free-standing (111) slab of polar orthorhombic (Pca21) HfO$_2$ with 5 cation layers, polarization along c, fluorine substituted for oxygen 2:1 on both surfaces, 2 O replaced per surface per 45 Å² cell / r2SCAN+rVV10 (remark: not checked against measurements; it may have no barrier to the lower form; only metastable) / mean cation q$_{Bader}$ (cation layer 1 from the +P face) 2.67 e / mean cation q$_{Bader}$ (cation layer 2 from the +P face) 2.67 e / mean cation q$_{Bader}$ (cation layer 3 from the +P face) 2.66 e / mean cation q$_{Bader}$ (cation layer 4 from the +P face) 2.67 e / mean cation q$_{Bader}$ (cation layer 5 from the +P face) 2.69 e
a free-standing (110) film of 8 cation layers cut from monoclinic (P21/c) ZrO2, with 4 H2O taken up on each face per 39 Å² cell / r2SCAN+rVV10 (remark: not checked against measurements) / ⟨q$_{Bader}$⟩ of cations in cation layer 1 (surface layer = 1, average of both faces) 2.69 e / ⟨q$_{Bader}$⟩ of cations in cation layer 2 (surface layer = 1, average of both faces) 2.68 e / ⟨q$_{Bader}$⟩ of cations in cation layer 3 (surface layer = 1, average of both faces) 2.68 e / ⟨q$_{Bader}$⟩ of cations in cation layer 4 (surface layer = 1, average of both faces) 2.68 e
free-standing (001) slab of polar orthorhombic (Pca21) Hf$_{0.5}$Zr$_{0.5}$O$_2$ with 6 cation layers, polar axis c, Hf and Zr in alternate planes, with 1 × (O²⁻ added on the positive face and O²⁻ taken off on the negative face) per 26 Å² cell, faces named by its polarization as cut / r2SCAN+rVV10 (remark: not checked against measurements; the film left that phase as it relaxed, and what it became depends on the search) / mean cation q$_{Bader}$ (cation layer 1 from the +P face) 2.60 e / mean cation q$_{Bader}$ (cation layer 2 from the +P face) 2.66 e / mean cation q$_{Bader}$ (cation layer 3 from the +P face) 2.66 e / mean cation q$_{Bader}$ (cation layer 4 from the +P face) 2.66 e / mean cation q$_{Bader}$ (cation layer 5 from the +P face) 2.66 e / mean cation q$_{Bader}$ (cation layer 6 from the +P face) 2.60 e